Computed values

Formula, Symmetry, System, Theory, Remark, Result
TiSiGe, Fdd2, "(010) surface, 8.6 Å film", WC, -, calculated E_gap 0.00 eV
PRhSe, "P2₁3, No. 198", -, AM05, -, calculated E_gap 1.12 eV
B19′ NiTi, -, -, r2SCAN, -, shortest interatomic contact 2.518 angstrom
Al₈Mo₂Ti, "Cm, No. 8", "Cr_Mo (next to 12 Al), on 1 of 10 sublattice sites", PBEsol, -, energy of substitution 0.90 eV
hexagonal Si₂W, -, "Cu_W, on 1 of 9 sublattice sites", r2SCAN, -, lattice parameter along the a axis 4.607 angstrom; c-axis length 6.545 angstrom; average of the 10 shortest interatomic distances from the doping site 2.608 angstrom; relative change in mean atomic volume 0.559 %
Cd₂MgS₃, "Immm, No. 71", "(010) face, 10.7-Å-thick slab", r2SCAN, -, electron affinity χ 4.05 eV
Bi₂CaO₆Ti, "R3, No. 146", "Sb_Bi (3-fold site), on 1 of 6 sublattice sites", PBEsol, -, energy of substitution -0.02 eV
KLiS, -, "slab model of the (100) surface, about 13 Å thick, with sodium in place of the outermost potassium", HSE06, -, calculated E_gap 3.59 eV
Hf2Zn3, Cmcm, "(001) surface, 6.3 Å film", HSE06, -, work function 4.30 eV
H₆IrMgNa, "F4̄3m, No. 216", "Na_Mg[0], 36-atom simulation cell", r2SCAN, -, mean radial shift ⟨Δr⟩ of the defect's first neighbours (negative if inward) 0.059 angstrom; maximum host-atom displacement Δr_max 0.135 angstrom
NiPdSb, "F4̄3m, No. 216", "(110) face, 10.4-Å-thick slab", HSE06, doubtful: it includes the strain energy of another functional's geometry, γ_surf 1.10 J/m2
Al₃As₄Cd₄GaS₄, "R3m, No. 160", -, r2SCAN, -, average volume per atom 23.9 Å³/atom
F₂HfO₆P₂, "P3̄m1, No. 164", -, LDA, -, conduction-band effective mass 0.93 m0
HKS, "R3m, No. 160", "(112̄0) face, 7.4-Å-thick slab", mBEEF, -, electron affinity χ 1.59 eV
CrAsSe, P213, -, MACE-MPA-0 (machine-learned potential), -, softest optical mode frequency at q = 0 (negative if unstable) 80.65 1/cm
HfPt₂S₂Se₄, "C2/m, No. 12", "2D sheet, 2L", rev-vdW-DF2, -, harmonic mean of the directional hole effective masses 1.625 m0
BaCaHf₂O₆, "Imm2, No. 44", "N_O (site 2 of 3), on 1 of 18 sublattice sites", HSE06, -, calculated maximum gap around the Fermi energy 2.430 eV; calculated highest occupied to lowest unoccupied eigenvalue gap 2.164 eV; total magnetic moment per cell 1 μ_B; largest single-site spin moment (m_max) 0.715 μ_B
Al₃GaMg₂O₈, "R3̄m, No. 166", -, LDA, -, average volume per atom 9.6 Å³/atom
In₁₀LaLi₂Pr, "I4/mmm, No. 139", -, PBEsol, -, formation energy per atom -0.35 eV per atom
eulytine (Bi₄O₁₂Si₃), -, "W_Bi, on 1 of 8 sublattice sites", HISS, doubtful: the result may have an error that comes from the set-up or the analysis, largest single-site spin moment (m_max) 1.644 μ_B
InSr₄Zn, -, "slab model of the (110) surface, about 8 Å thick, with aluminum in place of the outermost indium", PBEsol, -, average DOS within approximately ±0.2 eV of the Fermi level 0.864 states/eV per atom
Fe₂GePY, "I4mm, No. 107", "Fe_P[0], 25-atom simulation cell", LAK, "doubtful: the cells may be in different spin or electronic states, so their differences needn't come from the stated change", average DOS within approximately ±0.4 eV of the Fermi level 0.577 states/eV per atom
C₂TcU, "Pnma, No. 62", "(001) face, 5.5-Å-thick slab", r2SCAN, -, work function 4.81 eV
I₆Rb₂Ru, "Fm3̄m, No. 225", "(111) face, 6.4-Å-thick slab", PBEsol+SOC, -, work function 5.23 eV